Task: estimate the hybrid DFT (HSE06) result for the Ti_Hf–Mg_Hf complex in ferroelectric orthorhombic hafnium dioxide (charge -1, spin 1/2, about C1 symmetry, nucleus: O with 3 Hf at 2.05 to 2.15 Å, 2.76 Å from the atom with the most spin) (remark: this charge is never the stable one; the electron may be partly the host's own).
Answer: p-orbital spin population in the atom's PAW sphere 0.020 electrons

Q: What does hybrid DFT (HSE06) give for the Zn_Al–Si_Al complex in α-aluminium oxide in #167 (charge +1, spin 1/2, about C1 symmetry, nucleus: O with 3 Al at 1.87 to 1.95 Å and 1 Zn at 1.92 Å, 3.91 Å from the atom with the most spin)?
A: The p-orbital spin population in the atom's PAW sphere is 0.154 electrons.

Task: estimate the hybrid DFT (HSE06) result for the Y_Al–Mg_Al complex in 2H-aluminium nitride (charge 0, spin 1/2, about Cs symmetry, nucleus: N with 4 Al at 1.85 to 1.91 Å, 2.8 Å from the atom with the most spin, mean of 2 alike).
Answer: p-orbital spin population in the atom's PAW sphere 0.034 electrons

Q: What does hybrid DFT (HSE06) give for the point defect Te_O in baddeleyite (zirconium oxide) (charge +1, spin 1/2, on the O site with 3 Zr at a mean 2.09 Å, about C1 symmetry, nucleus: O with 3 Zr at 2.05 to 2.18 Å, 3.24 Å from the atom with the most spin) (remark: this charge is never the stable one)?
A: The p-orbital spin population in the atom's PAW sphere is 0.012 electrons.